Calculated properties

Crystal, Case, Functional, Remark, Lower bound on the orders of magnitude by which uptake is faster on Ru(0001) than on SiO2 at 150 °C, Upper estimate of log10 of the uptake rate on Ru(0001) relative to SiO2 at 150 °C
clean (0001) surface of ruthenium in comparison with amorphous SiO2 bearing 4.1 OH per square nanometer, "initial uptake of (2,4-dimethylpentadienyl)(ethylcyclopentadienyl)ruthenium after the inhibitor trimethoxy(propyl)silane (100 Pa; a layer with a one-molecule gap in each cell wherever it stays), precursor partial pressure 10 Pa", transition-state theory on r²SCAN+rVV10 (no better than guessing on published processes), "this method missed its lab check on sticking probabilities; first steps on ideal surfaces, not a film's selectivity; one patch of a glass that a learned potential made; the limits are for a further step that takes 1 s or no time; the slab has a lower form; this approach missed its lab check on selectivity; uptake on SiO2 is rough", 0.0, 7.8